{"compound": "Zr(cyclo[CCHCHCHCH])(N(CH3)2)3 adsorbed on Al-terminated D023-ZrAl3(110)", "method": "rev-vdW-DF2", "d_min(Zr–Al), adsorbate Zr to surface Al [Å]": 2.92, "shortest adsorbate-surface Zr-Zr bond length [Å]": 3.55, "d_min(N–Al), adsorbate N to surface Al [Å]": 2.02, "d_min(C–Al), adsorbate C to surface Al [Å]": 2.10, "maximum Zr–N bond distance in the adsorbate [Å]": 2.31, "maximum C–N bond distance in the adsorbate [Å]": 1.48}